Pd₂Si₂Y (space group I4/mmm, #139), neutral Si vacancy (V_Si), Si-rich limit | r2SCAN | ΔEf without atomic relaxation: 2.38 eV | Δμ_tot: 0.0 μ_B
B₄Ca₂CoRu₃ (space group P-4m2, #115), neutral Ca vacancy (V_Ca), Ca-rich limit | r2SCAN | ΔEf without atomic relaxation: 3.82 eV | Δμ_tot: 0.0 μ_B
La₃O₆Y (space group R-3, #148), neutral La vacancy (V_La), La-rich limit | r2SCAN | ΔEf without atomic relaxation: 14.99 eV | Δμ_tot: 1 μ_B
Ba₂Cu₅F₁₄ (space group C2/c, #15), neutral F vacancy (V_F), 8f position, fractional coordinates 0.03, 0.07, 0.64, fluorine-rich environment | r2SCAN | ΔEf without atomic relaxation: 4.08 eV | Δμ_tot: 1 μ_B
Ge₃IrLa (space group I4mm, #107), neutral Ir vacancy (V_Ir), Ir-rich limit | r2SCAN | ΔEf without atomic relaxation: 2.84 eV | Δμ_tot: 0.0 μ_B
In₄NiSr (space group Cmcm, #63), neutral In vacancy (V_In), Wyckoff position 4a at (0, 0, 0), In-rich limit | r2SCAN | ΔEf without atomic relaxation: 1.08 eV | Δμ_tot: 0.0 μ_B
CaPdRhY (space group F-43m, #216), neutral Pd vacancy (V_Pd), Pd-rich limit | r2SCAN | ΔEf without atomic relaxation: 1.42 eV | Δμ_tot: 0.0 μ_B
δ-O₃W, neutral O vacancy (V_O), 2i site at (0.28, 0.49, 0.99), O-rich conditions | r2SCAN | ΔEf without atomic relaxation: 6.26 eV | Δμ_tot: 0.0 μ_B
BiMg₂O₆V (space group Cmcm, #63), neutral O vacancy (Vac_O), lattice site 8e, (x, y, z) = (0.17, 0, 0), at the O-rich chemical potential | r2SCAN | ΔEf without atomic relaxation: 5.00 eV | Δμ_tot: 0.0 μ_B
AsIn₂Se (space group R-3m, #166), neutral As vacancy (V_As), As-rich limit | r2SCAN | ΔEf without atomic relaxation: 1.98 eV
Ta5Ga3 (space group I4/mcm), neutral Ta vacancy, site 4b at 0 0.5 0.25, Ta-rich | r2SCAN | ΔEf without atomic relaxation: 2.87 eV | Δμ_tot: 0.0 μ_B
GaPdY (space group Pnma, #62), neutral Pd vacancy (V_Pd), Pd-rich limit | r2SCAN | ΔEf without atomic relaxation: 2.57 eV | Δμ_tot: 0.0 μ_B
Al₄O₈Si (space group C2/m, #12), neutral O vacancy (V_O), 4i site at (0.44, 0, 0.07), O-rich conditions | r2SCAN | ΔEf without atomic relaxation: 6.94 eV | Δμ_tot: 0.0 μ_B
rhombohedral AlBiO₃ (space group R3c, #161), neutral O vacancy (V_O), O-rich limit | r2SCAN | ΔEf without atomic relaxation: 5.81 eV | Δμ_tot: 0.0 μ_B
B₂Ir₅Mg₂Ti (space group P4/mbm, #127), neutral Ti vacancy (V_Ti), Ti-rich limit | r2SCAN | ΔEf without atomic relaxation: 4.65 eV | Δμ_tot: 0.0 μ_B
Zr4Pt2N (space group Fd-3m), neutral Zr vacancy, site 48f at 0.44 0.12 0.12, Zr-rich | r2SCAN | ΔEf without atomic relaxation: 4.49 eV | Δμ_tot: 0.0 μ_B